Calculated properties

Formula	Symmetry	Case	Theory	Remark	Result
the reaction SiCl3N(CH3)2* → N(CH3)2* + SiCl3* on Si/Ti-terminated C54-TiSi2(131) (axes a < b < c)	-	-	harmonic transition-state theory on optB88-vdW//rev-vdW-DF2	the same calculation in rev-vdW-DF2 missed its lab check on barriers; only an estimate, as no saddle converged; further bonds break past the saddle	log10 of the forward rate constant in s⁻¹ (200 °C) 3.7; log10 of the forward rate constant in s⁻¹ (300 °C) 5.4; log10 of the forward rate constant in s⁻¹ (400 °C) 6.6; log10 of the backward rate constant in s⁻¹ (300 °C, per site at unit coverages) -9.6; log10 of the reaction probability per collision from the gas (300 °C) -2.1
nonpolar o-phase (Pbcn) HfO2 (100) film with 2 layers of metal ions and vacuum on both sides	-	indexed on a 4.9 × 5.7 × 5.2 Å cell, bare	r2SCAN on r2SCAN+rVV10 geometries	not checked against measurements; the film left that phase as it relaxed, and what it became depends on the search	excess energy per surface area (mean of both faces, relative to the crystal) 1.404 J/m²; energy relative to the bulk monoclinic (P21/c) phase 1394.6 meV per cation; magnitude of the difference between its faces' vacuum levels 0.00 eV
gas-phase DEA reaction ZrClBr + e⁻ → ZrBr⁻ + Cl	-	-	CCSD(T)//ωB97X-D3(BJ)	not checked against measurements	thermochemical threshold energy at 0 K 4.09 eV
a-Si3N4 surface model with 4.3 NH2 sites and 4.3 NH sites per nm²	-	etch step (*N)3Si(NH2) + HF(g) + H2O(g) → (*N)2SiF(NH2) + *NH + H2O(g) (HF breaking the Si-N back bond, with H2O as the proton's relay), at the Si that starts bonded to N at 1.73, N at 1.73, N at 1.79 and N at 1.79 Å, whose 1.79 Å bond breaks, 1.16 nm² cell	HSE06-D3(BJ)//r2SCAN+rVV10	its edge-sharing tetrahedra may be unusually reactive; one patch of a glass that a learned potential made; one site of one small amorphous model; the surface is metastable, as it has a lower form	calculated gap of the thin slab with its surface states (after the step, with any gaseous product gone) 4.47 eV; highest occupied level of the slab (after the step, with any gaseous product gone, relative to vacuum) -5.39 eV; lowest unoccupied level of the slab (after the step, with any gaseous product gone, relative to vacuum) -0.92 eV
clean (100) facet of TiN	-	ordered monolayer of the thiol C2H6S (R-SH → RS* + ½ H2, R = ethyl), 4.48 molecules per nm², 2 per cell	rev-vdW-DF2	-	mean number of bonds to the surface 2 per molecule; mean bond length from the molecule's S to the surface's Ti 2.62 Å
gas-phase reaction WCl5 + cyclo[CH2SiH2CH2SiH2] → W(CH2SiH2CH2SiH2Cl)Cl4	-	second reactant: a molecular model of a carbosilane ring of two Si; surface modeled: a low-k organosilicate	r2SCAN-D4//ωB97X-D3(BJ) (ωB97X-V for some structures)	not checked against measurements; strong spin-orbit coupling is left out	activation enthalpy at 298 K (from separated reactants, doublet path) 74.6 kJ/mol
non-crystalline In-Zn oxide of metal composition In:Zn = 1:1	-	H atom (of a hydroxyl; nearest O at 0.999 and 1.58 Å; its O has Zn at 1.98 Å (which has 5 O), In at 2.24 Å (5 O)) at interstitial H (charge -1; as a hydroxyl; nearest metals Zn at 2.4 Å, Zn at 2.4 Å, Zn at 2.5 Å, In at 2.7 Å and In at 3.0 Å)	r²SCAN	such values missed their lab check, which had only other elements; a learned potential made the glass; it may ionize in a larger cell; metals trap two of the electrons, and in HSE06 such forms are almost never as stable as charge +1	quadrupole coupling C_Q of ²H 0.191 MHz; field-gradient asymmetry η 0.09
amorphous mixed oxide of indium, gallium and zinc in the atomic proportions 4:1:1	-	O atom (neighbours In at 2.05 Å (which has 5 O), In at 2.11 Å (6 O), In at 2.22 Å (6 O)), defect-free, quenched sample 2, 1 eV broadening, energy scale calibrated to ZnO's measured peak	r2SCAN with a full core hole	not checked against measurements; a learned potential made the glass	peak cross-section of the O K-edge absorption (1st of 3 peaks) 0.90 Mb; peak cross-section of the O K-edge absorption (2nd of 3 peaks) 0.76 Mb; peak cross-section of the O K-edge absorption (3rd of 3 peaks) 0.34 Mb
amorphous mixed oxide of indium, gallium and zinc in the atomic proportions 1:1:2	-	Ga atom (bonded to 4 O; 3.62 Å from the defect) at interstitial H (charge +1; as a hydroxyl; nearest metals Ga at 2.4 Å, Zn at 2.5 Å, Ga at 3.2 Å, In at 3.3 Å and In at 3.6 Å)	r²SCAN	not checked against measurements; a learned potential made the glass; without the cell's charged background, about 0.2 eV higher per unit of positive charge; with the core hole its sign may differ	initial-state Ga 1s binding-energy shift (relative to its element's mean in the defect-free film) 0.30 eV; initial-state Ga 1s binding-energy shift (relative to the same atom without the defect) 0.02 eV
polar orthorhombic (Pca21) ZrO2 with La on 6.25% of the cation sites and compensating vacancies on 1.56% of the O sites	-	(111) film at -2% biaxial strain, one quasi-random Zr30La2O63 cell, single domain, axis 1 the long one and 3 along the polarization as counted from fluorite	PBEsol	not checked against measurements	elastic constant C44 74 GPa; elastic constant C55 70 GPa; elastic constant C66 101 GPa
gaseous NbCl4⁻	-	triplet, anion of: niobium tetrachloride	ωB97X-D3(BJ)	-	Hirshfeld charge on the Nb atom 0.45 e; Hirshfeld charge on each Cl atom -0.36 e; Hirshfeld spin population on the Nb atom 1.62; Hirshfeld spin population on each Cl atom 0.09
NH(ads) on Ni(111)	-	0.85 nm² cell	RPBE//rev-vdW-DF2	not checked against measurements	mean formation energy per adsorbate (1.2 per nm², against NH3(g) and H2(g)) 0.28 eV; mean formation energy per adsorbate (4.7 per nm², against NH3(g) and H2(g)) 0.34 eV; mean formation energy per adsorbate (7.1 per nm², against NH3(g) and H2(g)) 0.56 eV; mean formation energy per adsorbate (9.4 per nm², against NH3(g) and H2(g)) 0.66 eV
amorphous InGaZnO4 (cooled at 270 K/ps)	-	Ga atom (bonded to 4 O; 3.66 Å from the defect) at an O vacancy holding one H (charge +1; as H on metal; the missing O was bonded to 2 In, 1 Ga and 1 Zn; nearest metals Ga at 1.8 Å, Zn at 2.2 Å, In at 2.6 Å, In at 2.8 Å and Ga at 3.3 Å)	LAK on r2SCAN geometries	such values missed their lab check; a learned potential made the glass; the sign means little, as η is near 1	quadrupole coupling C_Q of ⁷¹Ga -12.9 MHz
Mo(110) (clean surface)	-	reaction MoCl5 → MoCl4* + Cl* at a full inhibitor layer of aniline (bound by aniline → C6H6N* + ½ H2; 2.6 per nm²), less one molecule per cell,, 1.54 nm² cell, gas at 10 Pa	transition-state theory on rev-vdW-DF2//r2SCAN+rVV10	not checked against measurements; an upper limit; with estimated vibrations	log10 of the reaction probability per collision (400 °C) 0.0
α-cristobalite SiO2(101) with 4.9 single silanols per nm²	-	O atom (in a molecule with no bond to the surface; bonded to C; accepting 2 H bonds from O) of intact adsorbed acetic acid, coverage 0.61 per nm²	PBEsol ΔSCF on r2SCAN+rVV10 geometries	not checked against measurements	core-level O 1s binding-energy shift (relative to O bonded to C in gaseous AcOH) 0.09 eV
Si (silicon)	-	Ag_Si center, in its lowest form at each charge	HSE06	the spin is unsure	relaxation volume (charge -1, Fermi level at the valence band top) 3.5 Å³; relaxation volume (charge -1, Fermi level at the conduction band bottom) 6.4 Å³; slope of the formation energy with tensile biaxial strain in the (001) plane (charge -1, Fermi level at the valence band top, minimum over orientations) -181 meV/%; slope of the formation energy with tensile biaxial strain in the (001) plane (charge -1, Fermi level at the valence band top, maximum over orientations) 50 meV/%; slope of the formation energy with tensile strain under uniaxial stress along [110] (charge -1, Fermi level at the valence band top, minimum over orientations) -85 meV/%; slope of the formation energy with tensile strain under uniaxial stress along [110] (charge -1, Fermi level at the valence band top, maximum over orientations) 23 meV/%
CH3 adsorbed on Ni-terminated δ-Ni2Si(100) (axes b < a < c)	-	-	rev-vdW-DF2	-	zero-point energy change on adsorption 0.15 eV; net Bader charge on the adsorbate -0.57 e; work function change on adsorption (one adsorbate per 1.05 nm²) -0.28 eV; highest harmonic wavenumber of the adsorbate 3043 cm-1
Mo3Al	Pm-3n	V_Mo–V_Al complex	PBEsol	the same calculation in r2SCAN missed its lab check on diffusion in compounds	effective formation energy (stoichiometric crystal at 300 °C) 6.45 eV
4H-silicon carbide	P63mc	Cl_C–V_C complex, 4H polytype, charge +2, spin 1/2, on the quasi-cubic site of C and the quasi-cubic site of C, about C1 symmetry, nucleus: C with 4 Si at 1.87 to 2.04 Å, 3.41 Å from the atom with the most spin	HSE06	-	isotropic ¹³C hyperfine coupling a 40.2 MHz; axial ¹³C hyperfine coupling b (A∥ = a + 2b) 4.26 MHz; net spin on the atom (in its Voronoi cell) 0.047 electrons; net s spin on the atom (in its PAW sphere) 0.006 electrons; net p spin on the atom (in its PAW sphere) 0.024 electrons
one adsorbed Rh atom at a close-packed step edge of Rh(100)	-	-	transition-state theory on PBEsol	the same calculation in r2SCAN+rVV10 missed its lab check on barriers; the prefactor is assumed, and may be tenfold off	rate per path of descending the step by exchange (25 °C) 4.1e-08 s⁻¹; rate per path of descending the step by exchange (100 °C) 0.00039 s⁻¹; rate per path of descending the step by exchange (250 °C) 14 s⁻¹; rate per path of descending the step by exchange (400 °C) 4500 s⁻¹
reaction W(CH3)6(gas) + 2 SiH3N(CH3)2(gas) ⟶ WSi2(solid) + 2 CH3NCH2(gas) + 4 H2(gas) + 6 CH3(gas)	-	-	ωB97M-V with measured sublimation enthalpies and rev-vdW-DF2's formation energy of the solid	this method missed its lab check	reaction enthalpy at 298 K 7.90 eV
Al(C2H5)3I(ads) → Al(C2H5)3(ads) + I(ads) on Al-terminated γ-TiAl(110)	-	-	harmonic transition-state theory on r2SCAN+rVV10//rev-vdW-DF2	the same calculation in rev-vdW-DF2 missed its lab check on barriers; only an estimate, as no saddle converged; the slab's lower magnetic state isn't used; further bonds break past the saddle	log10 of the forward rate constant in s⁻¹ (200 °C) 8.4; log10 of the forward rate constant in s⁻¹ (300 °C) 9.2; log10 of the forward rate constant in s⁻¹ (400 °C) 9.7; log10 of the backward rate constant in s⁻¹ (300 °C, per site at unit coverages) 7.4
gaseous SiCl(OH)2⁻	-	singlet, anion of: chlorodihydroxosilicon	ωB97X-D3(BJ)	-	zero-point energy 0.775 eV; lowest harmonic wavenumber 60 cm-1; highest harmonic wavenumber 3863 cm-1
P on the Al site at the Σ3 (112)[1-10] symmetric tilt grain boundary of CsCl-type RuAl	-	1.15 solute atoms per nm²	RPBE	not checked against measurements; the solute's site lies off the boundary plane	segregation energy from the same sort of site in bulk RuAl (negative if bound) (most stable site) 0.01 eV